Calculated properties

compound	system	theory	remark	weakest principal silicon-29 hyperfine coupling [MHz]	²⁹Si A-tensor principal component of second-largest magnitude [MHz]	²⁹Si principal hyperfine coupling constant of largest magnitude [MHz]
Si	S_Si-C_i, charge +1, spin 1/2, about Cs symmetry, nucleus: Si with 4 Si at 2.35 to 2.36 Å, 3.37 Å from the atom with the most spin, mean of 2 alike	HSE06 hybrid DFT	the isotropic part lacks core polarization	-18.3	-18.6	-33.6